Calculations on the Hg<sub>0.3125</sub>Cd<sub>0.0625</sub>Mg<sub>0.625</sub>S/CdSe heterojunction, strained to InP (001) with HSE06+SOC yield a CBO (CdSe relative to Hg<sub>0.3125</sub>Cd<sub>0.0625</sub>Mg<sub>0.625</sub>S) of -0.402 eV, a VBO (Hg<sub>0.3125</sub>Cd<sub>0.0625</sub>Mg<sub>0.625</sub>S relative to CdSe) of -0.723 eV, a calculated E<sub>g</sub>(Hg<sub>0.3125</sub>Cd<sub>0.0625</sub>Mg<sub>0.625</sub>S) of 2.430 eV and a calculated E<sub>g</sub>(CdSe) of 1.304 eV.
Calculations on the BaTiO<sub>3</sub>/PbSnO<sub>3</sub> heterojunction, strained to La<sub>0.5</sub>Bi<sub>0.5</sub>Sc<sub>0.5</sub>In<sub>0.5</sub>O<sub>3</sub> (001) with a dielectric-dependent hybrid+SOC (remark: this method failed a lab check: barrier for electrons) yield a CBO (PbSnO<sub>3</sub> relative to BaTiO<sub>3</sub>) of 0.223 eV.
With HSE06+SOC, we obtain for the AlGaSb (Al content 6.25%)/InAs heterojunction, strained to InAs (001) a CBO (InAs relative to Al<sub>0.0625</sub>Ga<sub>0.9375</sub>Sb) of -0.929 eV, a VBO (Al<sub>0.0625</sub>Ga<sub>0.9375</sub>Sb relative to InAs) of 0.577 eV, a calculated E<sub>g</sub>(Al<sub>0.0625</sub>Ga<sub>0.9375</sub>Sb) of 0.652 eV and a calculated E<sub>g</sub>(InAs) of 0.300 eV.
With HSE06+SOC, we obtain for the CdTe/Cd<sub>0.875</sub>Mg<sub>0.125</sub>Se<sub>0.125</sub>Te<sub>0.875</sub> heterojunction, strained to CdTe (001) a CBO (Cd<sub>0.875</sub>Mg<sub>0.125</sub>Se<sub>0.125</sub>Te<sub>0.875</sub> relative to CdTe) of -0.040 eV, a VBO (CdTe relative to Cd<sub>0.875</sub>Mg<sub>0.125</sub>Se<sub>0.125</sub>Te<sub>0.875</sub>) of 0.091 eV, a calculated E<sub>g</sub>(CdTe) of 1.266 eV and a calculated E<sub>g</sub>(Cd<sub>0.875</sub>Mg<sub>0.125</sub>Se<sub>0.125</sub>Te<sub>0.875</sub>) of 1.318 eV.
With a dielectric-dependent hybrid+SOC, we obtain for the PbSnO<sub>3</sub>/KTaO<sub>3</sub> heterojunction, strained to PrScO<sub>3</sub> (001) (remark: this method failed a lab check: barrier for electrons) a CBO (KTaO<sub>3</sub> relative to PbSnO<sub>3</sub>) of 0.119 eV.
With HSE06+SOC, we obtain for the In<sub>0.75</sub>Ga<sub>0.25</sub>As<sub>0.375</sub>P<sub>0.625</sub>/In<sub>0.625</sub>Ga<sub>0.375</sub>As<sub>0.5</sub>P<sub>0.5</sub> heterojunction, strained to GaAs (001) a CBO (In<sub>0.625</sub>Ga<sub>0.375</sub>As<sub>0.5</sub>P<sub>0.5</sub> relative to In<sub>0.75</sub>Ga<sub>0.25</sub>As<sub>0.375</sub>P<sub>0.625</sub>) of 0.034 eV, a VBO (In<sub>0.75</sub>Ga<sub>0.25</sub>As<sub>0.375</sub>P<sub>0.625</sub> relative to In<sub>0.625</sub>Ga<sub>0.375</sub>As<sub>0.5</sub>P<sub>0.5</sub>) of -0.019 eV, a calculated E<sub>g</sub>(In<sub>0.75</sub>Ga<sub>0.25</sub>As<sub>0.375</sub>P<sub>0.625</sub>) of 1.136 eV and a calculated E<sub>g</sub>(In<sub>0.625</sub>Ga<sub>0.375</sub>As<sub>0.5</sub>P<sub>0.5</sub>) of 1.150 eV.
Calculations on the Al<sub>0.5625</sub>Ga<sub>0.4375</sub>As<sub>0.25</sub>Sb<sub>0.75</sub>/InAs heterojunction, strained to GaSb (001) with HSE06+SOC yield a CBO (InAs relative to Al<sub>0.5625</sub>Ga<sub>0.4375</sub>As<sub>0.25</sub>Sb<sub>0.75</sub>) of -1.202 eV, a VBO (Al<sub>0.5625</sub>Ga<sub>0.4375</sub>As<sub>0.25</sub>Sb<sub>0.75</sub> relative to InAs) of 0.296 eV, a calculated E<sub>g</sub>(Al<sub>0.5625</sub>Ga<sub>0.4375</sub>As<sub>0.25</sub>Sb<sub>0.75</sub>) of 1.169 eV and a calculated E<sub>g</sub>(InAs) of 0.263 eV.
With a dielectric-dependent hybrid+SOC, we obtain for the Sr<sub>0.5</sub>Pb<sub>0.5</sub>SnO<sub>3</sub>/Ba<sub>0.5</sub>Ca<sub>0.5</sub>ZrO<sub>3</sub> heterojunction, strained to Sr<sub>0.5</sub>Pb<sub>0.5</sub>SnO<sub>3</sub> (001) (remark: this method failed a lab check: barrier for electrons) a CBO (Ba<sub>0.5</sub>Ca<sub>0.5</sub>ZrO<sub>3</sub> relative to Sr<sub>0.5</sub>Pb<sub>0.5</sub>SnO<sub>3</sub>) of 1.292 eV.
Calculations on the In<sub>0.125</sub>Al<sub>0.6875</sub>Ga<sub>0.1875</sub>N/GaN heterojunction, strained to ZnO (10−10) with HSE06+SOC yield a CBO (GaN relative to In<sub>0.125</sub>Al<sub>0.6875</sub>Ga<sub>0.1875</sub>N) of -0.292 eV and a calculated E<sub>g</sub>(GaN) of 3.047 eV.
With HSE06+SOC, we obtain for In0.4375Al0.5625Sb/In0.4375Ga0.5625Sb on In0.4375Ga0.5625Sb(001) a CBO (In<sub>0.4375</sub>Ga<sub>0.5625</sub>Sb relative to In<sub>0.4375</sub>Al<sub>0.5625</sub>Sb) of -0.656 eV, a VBO (In<sub>0.4375</sub>Al<sub>0.5625</sub>Sb relative to In<sub>0.4375</sub>Ga<sub>0.5625</sub>Sb) of -0.241 eV, a calculated E<sub>g</sub>(In<sub>0.4375</sub>Al<sub>0.5625</sub>Sb) of 1.133 eV and a calculated E<sub>g</sub>(In<sub>0.4375</sub>Ga<sub>0.5625</sub>Sb) of 0.236 eV.
Calculations on Al0.6875Ga0.3125P/In0.25Al0.75P on Al0.6875Ga0.3125P(001) with HSE06+SOC yield a CBO (In<sub>0.25</sub>Al<sub>0.75</sub>P relative to Al<sub>0.6875</sub>Ga<sub>0.3125</sub>P) of -0.095 eV, a VBO (Al<sub>0.6875</sub>Ga<sub>0.3125</sub>P relative to In<sub>0.25</sub>Al<sub>0.75</sub>P) of -0.091 eV, a calculated E<sub>g</sub>(Al<sub>0.6875</sub>Ga<sub>0.3125</sub>P) of 2.237 eV and a calculated E<sub>g</sub>(In<sub>0.25</sub>Al<sub>0.75</sub>P) of 2.051 eV.
Calculations on the Zn<sub>0.375</sub>Mg<sub>0.625</sub>S<sub>0.5</sub>Te<sub>0.5</sub>/Al<sub>0.25</sub>Ga<sub>0.75</sub>P<sub>0.25</sub>Sb<sub>0.75</sub> heterojunction, strained to InP (110) with HSE06+SOC (remark: this method failed a lab check: barrier for electrons) yield a CBO (Al<sub>0.25</sub>Ga<sub>0.75</sub>P<sub>0.25</sub>Sb<sub>0.75</sub> relative to Zn<sub>0.375</sub>Mg<sub>0.625</sub>S<sub>0.5</sub>Te<sub>0.5</sub>) of -0.139 eV.